Ge2 Pd3 Ru1 Si2 in Pm / PET-MAD-S 1.6 (machine-learned potential) / shear modulus (Hill average): 59.56 GPa / Young's modulus (Hill average): 157.0 GPa / highest zone-centre vibration of the computed cell: 365.2 cm⁻¹ / energy of mixing from RuPd3Ge4 and RuPd3Si4 in the Pm structure: 29.12 meV/atom / Poisson's ratio (Hill average): 0.318 / longitudinal speed of sound in a polycrystal: 5.103 km/s
Br2 I4 Sn3 in P-3m1 / rVV10 / shear modulus (Hill average): 7.18 GPa / Young's modulus (Hill average): 18.97 GPa / elastic constant C11: 28.97 GPa / elastic constant C12: 13.20 GPa
Ta5 Tl3 in Cmmm / PET-OMat-S (machine-learned potential) / shear modulus (Hill average): 51.03 GPa / Young's modulus (Hill average): 137.2 GPa / highest zone-centre vibration of the computed cell: 163.6 cm⁻¹ / Poisson's ratio (Hill average): 0.344 / longitudinal speed of sound in a polycrystal: 3.670 km/s / transverse speed of sound in a polycrystal: 1.790 km/s
Cs2K4IBr5 in Cmmm / DFT (r2SCAN) / shear modulus (Hill average): 6.32 GPa / Young's modulus (Hill average): 16.29 GPa / energy of mixing from CsK2Br3 and CsK2I3 in the I4/mmm structure: 20.70 meV/atom / Poisson's ratio (Hill average): 0.289 / longitudinal speed of sound in a polycrystal: 2.651 km/s / transverse speed of sound in a polycrystal: 1.444 km/s